First-principles data

Formula; Space group; System; Functional; Distance from the Na atom to its nearest neighbour, As (charge 0) [Å]; Displacement of the Na atom from the lattice site (charge 0) [Å]; Distance from the Na atom to its nearest neighbour, As (charge -1) [Å]; Displacement of the Na atom from the lattice site (charge -1) [Å]; Distance from the Na atom to its nearest neighbour, As (charge -2) [Å]; Displacement of the Na atom from the lattice site (charge -2) [Å]
luzonite Ga3AlAs4; P-43m, cubic; Na dopant on a Ga site, alloy with an ordered atomic arrangement; HSE; 2.71; 0.42; 2.65; 0.37; 2.62; 0.03